DFT results

| Formula | Symmetry | Case | Theory | Input longitudinal modulus for the AMSET calculation [GPa] |
|---|---|---|---|---|
| LiNdO₂ | P2₁/c | temperature: 300, carriers: electrons, doping: 19 | r²SCAN | 202 |
| ordered Mg₀.₈Zn₀.₂Se | Cmc2₁ | temperature: 900, bands: hse06, carriers: holes, doping: 19 | strained cells' stresses (r2SCAN) | 78 |
| Ag2ZnGeTe4 | I-4 | - | strained cells' stresses (r2SCAN+rVV10) | 71 |
| Cu₂ZnSiSe₂S₂ | Pc | temperature: 600, bands: hse06, carriers: holes, doping: 19 | strained cells' stresses (r2SCAN) | 123 |
| chalcopyrite LiAlTe₂ | - | - | strained cells' stresses (r2SCAN+rVV10) | 51 |
| ordered Mg₀.₅Cd₀.₅Te | P4̄m2 | - | strained cells' stresses (r2SCAN+rVV10) | 58 |
| Mg₂CdSe₃ | Cc | - | strained cells' stresses (r2SCAN) | 72 |
| Sn₂O₃ | R3̄ | temperature: 300, carriers: holes, doping: 19 | strained cells' stresses (r2SCAN+rVV10) | 71 |
| ZnAlSbTe | R3m | - | strained cells' stresses (r2SCAN+rVV10) | 92 |
| YInO3 | P63cm | temperature: 300, carriers: electrons, doping: 19 | r²SCAN | 244 |
| AgZnGaTe₃ | Cm | - | strained cells' stresses (r2SCAN) | 74 |
| NaSrP | P6̄2m | temperature: 300, bands: hse06, carriers: electrons, doping: 19 | strained cells' stresses (r2SCAN) | 83 |
| BeGeAsP | Cc | - | strained cells' stresses (r2SCAN) | 170 |
| Ca₅In₂Sb₆ | Pbam | temperature: 600, carriers: electrons, doping: 19 | strained cells' stresses (r2SCAN+rVV10) | 74 |
| chalcopyrite CuAlS2 | I-42d | - | strained cells' stresses (r2SCAN) | 139 |
| GaAlAsP | R3m | - | strained cells' stresses (r2SCAN+rVV10) | 149 |
| ordered In₀.₅Al₀.₅Sb | I4̄2d | - | strained cells' stresses (r2SCAN) | 86 |
| CsLaZnTe₃ | Cmcm | - | strained cells' stresses (r2SCAN+rVV10) | 35 |
| AgMgGaTe₃ | Cm | - | strained cells' stresses (r2SCAN+rVV10) | 63 |
| Ga4Sb3As | P-43m | temperature: 900, bands: hse06, carriers: electrons, doping: 19 | strained cells' stresses (r2SCAN+rVV10) | 109 |
| CuMg2GaSe4 | I-4 | temperature: 600, bands: hse06, carriers: electrons, doping: 19 | strained cells' stresses (r2SCAN) | 88 |
| AgBi₂Se₃Cl | C2/m | temperature: 900, bands: hse06, carriers: electrons, doping: 19 | strained cells' stresses (r2SCAN+rVV10) | 55 |
| In3GaP4 | P-43m | - | strained cells' stresses (r2SCAN) | 116 |
| BeAl₂S₄ | I4̄ | temperature: 600, bands: hse06, carriers: holes, doping: 19 | strained cells' stresses (r2SCAN) | 113 |